Computed values

GeSi$_5$ in P3m1, (11-20) facet, hydrogen-terminated film, 5.8 Å thick
functional: PBEsol
slab thickness between the outermost non-H nuclei: 3.907 Å
closest contact distance among atoms other than hydrogen: 2.341 Å

InN$_3$ScY in P3m1, (11-20) facet, thickness t = 8.4 Å
functional: HSE06
VBM depth below vacuum: 3.95 eV

O$_6$SnSr$_2$Zr in P4/mbm, (100) facet, thickness t = 11.6 Å
functional: r2SCAN
electron affinity: 3.28 eV

Sb2S3 in P-3m1, sheet, 2 layers
functional: LDA
electron affinity: 5.31 eV

MgPb, slab model of the (100) surface, slab thickness of about 11 Å, indexed in the ordered cell, Mg atoms nearest the surface replaced with In
functional: PBEsol
remark: doubtful: the result may have an error that comes from the set-up or the analysis
nearest-neighbour distance from a substitution site to the rest of the slab: 3.199 Å

Mo$_2$S$_5$Se$_3$W$_2$ in P3m1
functional: vdW-DF-cx
calculated widest DOS gap near the Fermi level E$_F$: 0.529 eV
calculated E$_{LUMO}$ − E$_{HOMO}$: 0.529 eV

GaS$_2$Sb$_3$Se$_2$Te$_2$ in Cm
functional: vdW-DF-C09
remark: doubtful: the cell and its end members may not have kept one structure
ΔH$_{mix}$ relative to Sb$_3$GaSe$_4$Te$_2$ (Cm) and Sb$_3$GaS$_4$Te$_2$ (Cm): 17.49 meV per atom

AsCu$_4$Sb in P4mm
functional: AM05
average DOS within approximately ±0.4 eV of the Fermi level: 0.295 states/eV per atom